Calculated properties

compound & case & method & remark & result \\
\hline
vacancy of Mo in free-standing monolayer MoS2 (2H) under 2% biaxial compression & - & rev-vdW-DF2 & such values missed their lab check & transition level above valence band (+1/0) -0.05 eV; transition level below conduction band (+1/0) 1.86 eV; transition level relative to the vacuum level (+1/0) -6.11 eV; transition level above valence band (0/-1) 1.14 eV; transition level below conduction band (0/-1) 0.67 eV; transition level relative to the vacuum level (0/-1) -4.93 eV \\
additional ruthenium atom in an a-C:H matrix with 36 atomic percent hydrogen & most stable site in each amorphous cell, cell-averaged & PBEsol on r2SCAN geometries & not checked against measurements; the glass is a bond-switching model; inside a band & transition level above valence band (+2/+1) -0.91 eV \\